DFT results

Crystal & Symmetry & Case & Method & Result \\
\hline
tetragonal SrCa$_2$Au & No. 99 & (110)-oriented surface, thickness t = 8.0 Å & DFT-HSE06 & calculated band gap 0.0 eV \\
tetragonal YbFe$_4$Ge$_2$ & No. 136 & (100)-oriented surface, thickness t = 10.6 Å & DFT-HSE06 & magnetic moment 1.5 μB per atom \\
tetragonal WNi$_3$Zn$_2$ & No. 123 & (110)-oriented surface, thickness t = 11.3 Å & DFT-r2SCAN & DOS within ~0.2 eV of E$_F$ 0.557 states/eV per atom \\
orthorhombic WMoGe$_4$ & No. 65 & (010)-oriented surface, thickness t = 12.3 Å & DFT-HSE06 & DOS within ~0.2 eV of E$_F$ 0.350 states/eV per atom \\